DFT results

With LDA, we obtain for an atomically thin sheet of WMoS2Se2 (space group Cm) (2L) (remark: doubtful) an electron affinity of 4.23 eV. Calculations on the (1 1 0) facet of 3C-SiC (15.4-Å-thick slab passivated with hydrogen) with HSE06@PBE yield an electron affinity of 3.07 eV.